Simulation summary

Q: What does r²SCAN give for O substituting for C (site 3 of 3) in Zr2Ta3C5 (R-3m) (6.67% O)?
A: The density of states within about 0.4 eV of the Fermi level is 0.224 states/eV per atom.

Task: estimate the r²SCAN+D3(BJ)-ATM result for orthorhombic HfTa3C4 (Cmmm, #65).
Answer: density of states within about 0.4 eV of the Fermi level 0.279 states/eV per atom

Task: estimate the optB88-vdW result for Nb_Ti in cubic TiTaWAl (F-43m, #216) (1 in every 8 substituted) (remark: doubtful).
Answer: density of states within about 0.4 eV of the Fermi level 0.786 states/eV per atom

Q: What does mBEEF give for tetragonal Hf3Ge2 (P4/mbm, #127)?
A: The density of states within about 0.4 eV of the Fermi level is 0.653 states/eV per atom.

Q: What does HSE06 give for W substituting for V in A15 V3Ge (Pm-3n) (1 in 24)?
A: The density of states within about 0.4 eV of the Fermi level is 0.839 states/eV per atom.

Task: estimate the r²SCAN result for tetragonal MoRh4Pt4 (I4/mmm, #139).
Answer: density of states within about 0.4 eV of the Fermi level 0.934 states/eV per atom

Q: What does SG4 give for rhombohedral Ba6PtAu2P (R3, #146)?
A: The density of states within about 0.4 eV of the Fermi level is 0.778 states/eV per atom.

Q: What does r²SCAN give for trigonal HfWSi2C4 (P3m1, #156)?
A: The density of states within about 0.4 eV of the Fermi level is 0.247 states/eV per atom.